First-principles data

crystal & symmetry & case & theory & remark & Voronoi spin population of the atom [electrons] \\
\hline
diamond cubic Si & Fd3̄m & Au–N defect pair (AuSi–NSi), charge 0, spin 1, about C3v symmetry, nucleus: Si with 4 Si at 2.35 to 2.36 Å, 5.92 Å from the atom with the most spin, mean of 6 alike & PBEsol on HSE06 geometries & the ground state is unsure & 0.034 \\